1. Pd6ZnHg (P-6m2), neutral Pd vacancy (site 1 of 2), 24-atom cell: LDA avg. 1NN radial relaxation around the defect (+ outward, − inward) -0.033 Å, largest displacement of a host atom 0.102 Å
2. monoclinic BGa2P3 (Pm): SevenNet-0+D3(BJ) (machine-learned potential) bulk modulus B 92 GPa
3. monoclinic CCr2NNb2 (P2_1/m): MACE-MPA-0 (machine-learned potential) bulk modulus B 300 GPa
4. orthorhombic HfN2Ti2Zr (Cmmm), (100)-oriented surface, film thickness 7.0 Å: PET-OMat-S (machine-learned potential) surface energy γ 1.86 J/m^2
5. monoclinic GaIn3Te4 (Pm), two-dimensional structure, thickness of 2 layers: PBE+D3(BJ) cleavage energy Ecl 0.33 J/m^2
6. Mg3Zn2HgO6 (C2): PBEsol E_f -1.84 eV per atom
7. cubic elemental ruthenium (Fm-3m): r2SCAN DOS within ~0.4 eV of EF 0.991 states/eV per atom
8. cubic GaLi2Pd (F-43m), (110)-oriented surface, film thickness 12.8 Å: PBE vacuum work function 3.46 eV